DFT results

formula; space group; system; functional; remark; result
Co2Ni3Pt3Al4; Pm; at 10 GPa; r²SCAN; -; "first-shell Pt bond distance (max.) 2.748 angstrom; relative change in volume ΔV/V0 -4.892 %"
NpIr2Ge2; I4/mmm; -; r²SCAN; -; formation energy from the elements -0.68 eV/atom
Ta2IrAl3; P63/mmc; -; TPSS; doubtful: it includes the strain energy of another functional's geometry; formation energy from the elements -0.58 eV/atom
ordered Rb1.5K0.5MgPb; Pm; -; PET-OMAD-S (machine-learned potential); without LO-TO splitting; top zone-centre optical mode 278 cm⁻¹
Zr6Ge2N; P-31m; -1% biaxial strain in the (11-20) plane; HISS; -; average volume per atom 20.2 A^3/atom
MoCr2AlC2; P63/mmc; -; PET-OMat-S (machine-learned potential); -; average volume per atom 11.2 A^3/atom
NbW2Mo3Co7; R3m; -1.2% biaxial strain in the (0001) plane; r²SCAN; -; magnetic moment per atom 0.77 μB/atom
Ti2MoSe2Te4; P3m1; -; OFR2; doubtful: it includes the strain energy of another functional's geometry; formation energy from the elements -0.61 eV/atom
Li2InBS4; Aem2; -; r²SCAN; -; electron effective mass m* 0.45 m₀
C7H3ClN2O2; P-1; at 4.5 GPa; HSE06+D3(BJ); -; computed bandgap energy 3.40 eV
HfTiMoPd; P4mm; +1.2% biaxial strain in the (001) plane; PET-OMat-S (machine-learned potential); -; "energy relative to the unstrained structure 3.946 meV per atom; mean in-plane normal stress in the tension-positive convention 3.016 GPa"
MoPd4; I4/m; +3% biaxial strain in the (001) plane; TPSS; -; near-Fermi-level density of states (DOS, window half-width ≈ 0.2 eV) 0.802 states/eV per atom